Calculated properties

Formula; Case; Theory; Remark; Energy relative to the mean of the two neighbouring charge states (positive if this form is never stable) [eV]
amorphous InGaZnO4; "O vacancy holding one H (charge 0; as H on metal; the missing O was bonded to 1 In, 1 Ga and 1 Zn; nearest metals Ga at 1.8 Å, In at 2.0 Å, Zn at 2.5 Å, Zn at 2.8 Å and Ga at 3.6 Å)"; HSE06; "not checked against measurements; a learned potential made the glass; it may ionize in a larger cell"; 0.74